DFT results

With DFT-r2SCAN, we obtain for Cu at the symmetric Σ7 (21-30)[0001] tilt GB in hexagonal close-packed Ru (substituting for Ru, 1.64 solute atoms per nm²) a minimum Cu-Ru internuclear distance of 2.39 Å, a Cu solute Bader net charge of 0.01 e and a change in grain boundary normal expansion with respect to the clean boundary of -0.08 Å.